Task: estimate the SevenNet-0+D3(BJ) (machine-learned potential) result for Li3AlAs2Mo2O14 in P-1 (under uniaxial strain of +1.2% in the [001] direction).
Answer: energy relative to the unstrained cell 0.489 meV/atom and uniaxial stress, positive in tension 1.169 GPa

Q: What does r²SCAN+rVV10 give for HfGe2SiO8 in Pm (under biaxial strain of +0.8% in the (001) plane) (remark: doubtful: it includes the strain energy of another functional's geometry)?
A: The energy relative to the unstrained cell is 2.989 meV/atom.

Task: estimate the PET-MAD-S 1.6 (machine-learned potential) result for HfZrGe4Si2O16 in C2/m (-0.75% biaxial strain in the (001) plane).
Answer: energy relative to the unstrained cell 1.341 meV/atom and mean in-plane stress, positive in tension -2.908 GPa

Task: estimate the vdW-DF-cx result for Ag5CuSn2 in Pmm2 (under biaxial strain of -3% in the (010) plane) (remark: doubtful).
Answer: energy relative to the unstrained cell 13.37 meV/atom